{"formula": "Ru self-diffusion along the Σ13 (31-40)[0001] symmetric tilt grain boundary in hcp Ru", "xc": "r2SCAN", "remark": "this method missed its lab check; may depend on the cell's width", "ruthenium self-interstitial migration barrier, [5-720] direction [eV]": 0.92}